Calculated properties

orthorhombic Cr2H9N3 in Cmm2, orthorhombic; r2SCAN+rVV10; mass per unit volume 2.01 g/cm3; cohesion energy 3.37 eV per atom
Mg2Zr2Nb in I4/mmm; r2SCAN; mass per unit volume 4.89 g/cm3; E_compound − E_competing phases 53 meV/atom; cohesion energy 4.20 eV per atom; DOS(EF) 0.70 per eV per atom
rhombohedral Nb3YN4 in R-3m, rhombohedral; r2SCAN; mass per unit volume 7.67 g/cm3; E_compound − E_competing phases 165 meV/atom; cohesion energy 6.65 eV per atom; DOS(EF) 0.36 per eV per atom
tetragonal CdNiC4N4 in I4/mmm, tetragonal; r2SCAN; mass per unit volume 2.39 g/cm3; E_compound − E_competing phases 332 meV/atom; cohesion energy 5.23 eV per atom
monoclinic WCo2Cl7 in P2/c, monoclinic; r2SCAN+U+rVV10; mass per unit volume 3.52 g/cm3
orthorhombic ScGeSi in Cmcm, orthorhombic; r2SCAN+rVV10; mass per unit volume 4.63 g/cm3; E_compound − E_competing phases 61 meV/atom; cohesion energy 4.92 eV per atom; DOS(EF) 0.37 per eV per atom
FeRu in Pm-3m; r2SCAN; mass per unit volume 10.04 g/cm3; cohesion energy 5.43 eV per atom; DOS(EF) 0.715 per eV per atom
monoclinic LaTaO4 in P21/c; r2SCAN; mass per unit volume 7.77 g/cm3; E_compound − E_competing phases -54 meV/atom; cohesion energy 7.40 eV per atom